Simulation summary

the product complex of the gas-phase ligand exchange Nb((CH3)3CN)(N(CH3)2)3 + AlH(CH3)2 → NbH((CH3)3CN)(N(CH3)2)2 + Al(N(CH3)2)(CH3)2, singlet by ωB97X-D3(BJ) => niobium–nitrogen distance for the bond that the reaction cleaves 2.26 angstrom, MBO(Nb–N) for the bond broken during the reaction 0.51, aluminum–hydrogen distance for the bond that the reaction cleaves 4.18 angstrom, MBO(Al–H) for the bond broken during the reaction 0.00, Nb-H bond distance (bond that forms during the reaction) 1.81 angstrom, Mayer bond order (MBO) of the Nb–H bond created during the reaction 0.92